First-principles data

| Crystal | System | Theory | Remark | Result |
|---|---|---|---|---|
| interstitial O in amorphous In-Ga-Zn oxide (In:Ga:Zn = 1:2:1) | at a site where it rests at charge 0 as a peroxide ion, with O bonded to Zn at 2.04 Å, Zn at 2.04 Å, Zn at 2.05 Å, and O bonded to Ga at 2.01 Å, In at 2.20 Å, Fermi level at the conduction band minimum, against ½O2 | DD-PBE0 | a learned potential made the glass; not checked against measurements, and a related check on crystals missed; one site in one model; includes a lasting rearrangement of the glass | energy of formation for charge state -2 -2.39 eV |
| fluorine-on-oxygen substitutional defect in amorphous indium-gallium-zinc oxide (In:Ga:Zn molar ratio of 1:3:6) | O site originally coordinated by Ga (1.83 Å) and three Zn (1.94, 1.94, 2.40 Å), EF at the CBM, referenced to ½F2 and ½O2 | DFT (r2SCAN) | a learned potential made the glass; not checked against measurements; one site in one model; in a larger cell the conduction band may take its electrons | energy of formation for charge state -1 0.98 eV |
| W(C2H5) adsorbed on the W (110) facet | - | RPBE//rev-vdW-DF2 | the same calculation in rev-vdW-DF2 missed its lab check | energy of formation from W(s), CH4(g) and H2(g) 2.63 eV |
| interstitial H near the interface of Al2O3 on Si(001) | 1.5 Å into the amorphous Al2O3 from interface 2, the lower (001) face of Si against Al2O3, bonded to 1 O at charge +1, bonded to 1 Si at charge -1, Fermi level at the VBM of Si, against H2 molecules | hybrid DFT (HSE06) | one site in one model; its depth differs with its charge; not checked against measurements | formation energy for a defect charge of -1 1.24 eV |
| hydrogen adatom on oxygen-precovered iridium (111) (7.8 × 10¹⁴ O atoms/cm²) | lateral cell area: 1.03 nm² | optB88-vdW//rev-vdW-DF2 | the same calculation in rev-vdW-DF2 missed its lab check on clean surfaces | ΔEf (vs. H2(g)) -0.03 eV; ΔΔE_ads vs. clean surface (positive = weaker binding) 0.44 eV |
| CH3C(CH2)CHC(CH2)CH2 adsorbed on the Ru (10-15) facet | - | optB88-vdW//rev-vdW-DF2 | the same calculation in rev-vdW-DF2 missed its lab check | formation energy ΔEf with respect to gaseous CH4 and H2 3.85 eV |
| SiFI2* on Si-terminated Mo3Si(110) | - | r2SCAN+rVV10//rev-vdW-DF2 | the same calculation in rev-vdW-DF2 missed its lab check | E_f (vs. HF(g), SiH4(g), HI(g), H2(g)) -4.66 eV |
| CH3CCHC on the Co/Si-terminated (100) surface of CoSi | - | optB88-vdW//rev-vdW-DF2 | the same calculation in rev-vdW-DF2 missed its lab check | formation energy ΔEf with respect to gaseous CH4 and H2 4.18 eV |
| near-interface O vacancy in Al2O3/GaN(0001) | 4.7 Å from the N-face GaN (000-1) interface (interface 2) into the amorphous Al2O3, bonded to 3 Al, EF at the GaN VBM, O2-molecule reservoir | hybrid DFT (HSE06) | one site in one model; includes a wider rearrangement of the stack; a lower structure may be missing; not checked against measurements | formation energy for a defect charge of +2 0.49 eV |
| N_O defect in amorphous InGaZnO4 with a low mass density of 5.24 g cm⁻³ | for EF at the conduction band minimum and ½N2 and ½O2 reservoirs, at the oxygen site formerly bound to zinc at 1.86 and 1.89 Å and indium at 2.05 Å | DD-PBE0 | a learned potential made the glass; not checked against measurements, and a related check on crystals missed; one site in one model | energy of formation for charge state +1 6.32 eV; energy of formation for charge state -1 3.30 eV |
| CH3CH2CH2CH2 on the Al/Ni-terminated (110) surface of NiAl | - | r2SCAN+rVV10//rev-vdW-DF2 | the same calculation in rev-vdW-DF2 missed its lab check | formation energy ΔEf with respect to gaseous CH4 and H2 2.86 eV |
| interstitial N2 in a-InGaZnO with In:Ga:Zn = 2:2:1 | at a void-edge site hosting molecular N2 at q = 0, neither N coordinated to a metal, EF = EC, N2 gas reference | HISS | a learned potential made the glass; not checked against measurements; without dispersion; one site in one model | energy of formation for charge state 0 1.47 eV |
| single Si vacancy in the near-interface region of HfO2 on (001)-oriented Si | 3.1 Å into the Si from interface 1, the upper (001) face of Si against HfO2, at a site bonded to 4 Si, Fermi level at the VBM of Si, against Si | hybrid DFT (HSE06) | one site in one model; includes a wider rearrangement of the stack; the carrier is trapped on other atoms nearby; not checked against measurements | formation energy for a defect charge of +1 2.60 eV |
| interstitial hydrogen in amorphous indium gallium zinc oxide (In:Ga:Zn = 4:1:1) | mean over 7 sites with 2 In around the site, Fermi level at the conduction band minimum, against ½H2 | hybrid DFT (HSE06) | a learned potential made the glass; not checked against measurements | E_f (q = -1, hydride only at q = -1) 1.16 eV |
| an O vacancy near the interface of amorphous HfO2 on amorphous InGaZn4O7 | 1.8 Å into the amorphous InGaZn4O7 from interface 1, at a site bonded to 1 Ga + 1 In + 2 Zn, Fermi level at the VBM of amorphous InGaZn4O7, against O2 molecules | HISS | one site in one model; a lower structure may be missing; not checked against measurements | formation energy for a defect charge of +2 -3.70 eV |
| atomic H adsorbed on Al-terminated RuAl(100) precovered with 9.3 Al per nm² | lateral cell area: 1.07 nm² | r2SCAN+rVV10//rev-vdW-DF2 | the same calculation in rev-vdW-DF2 missed its lab check on clean surfaces | ΔEf (vs. H2(g)) -0.18 eV; ΔΔE_ads vs. clean surface (positive = weaker binding) -0.08 eV |